DFT results

Q: What does DD-PBE0 give for an O vacancy in amorphous InGaZnO4 of low density (4.75 g/cm³) (168-atom sample no. 3) (remark: a learned potential made the glass; not checked against measurements)?
A: The transition level below conduction band (+2/0, between each charge's most stable site) is 0.77 eV.